Calculated properties

When the (001) surface of Ba15SrCa4 (space group P4/mmm) (ending in half a plane of BaSr over 2 Ba) is calculated with DFT-r2SCAN, the directionally averaged tensile surface stress is 0.4 N/m.

We ran r2SCAN with HSE06 band edges on Sb_Sn in strontium tin oxide Sr6SnO8 (space group Fm-3m) (at the allowed chemical potentials that minimize its formation energy) (remark: further charges may be stable) and found that its formation energy in the +1 charge state with the Fermi level at the valence band maximum is -3.21 eV and its formation energy in the -1 charge state with the Fermi level at the valence band maximum is 4.30 eV.

We ran r2SCAN+rVV10 on the (10-113) surface of Bi10Te3 (space group R-3m) (ending in Bi10Te3 over Bi10Te3) and found that its work function Φ is 4.1 eV.

We ran DFT-r2SCAN on monoclinic KErW2O8(021) surface (outermost layer O (out of 3 O), subsurface O, K, 2 O (out of 3 O) and W2O) (remark: 4f levels left out) and found that its filled surface-state level above Ev is 0.73 eV and its directionally averaged tensile surface stress is 0.6 N/m.